At the DFT-LDA level, SnPbGe2Se4 in P4/mmm (remark: doubtful: the cell and its end members may not have kept one structure) shows a mixing energy relative to SnPb3Se4 and SnGe3Se4 in the Pm-3m structure of 39.95 meV atom⁻¹.